When Sc12Co5Bi (Immm) is calculated with DFT-r2SCAN, the density of states at the Fermi level is 0.61 per eV per atom.

When tetragonal Sr<sub>2</sub>LaMg (P4mm) is calculated with DFT-r2SCAN, the density of states at the Fermi level is 0.78 per eV per atom.

When Hf2Pd2Zn3 (C2/m) is calculated with DFT-r2SCAN, the density of states at the Fermi level is 0.42 per eV per atom.

We ran DFT-r2SCAN on orthorhombic Ti<sub>6</sub>CrRh<sub>5</sub> (Cmmm) and found that its density of states at the Fermi level is 0.88 per eV per atom.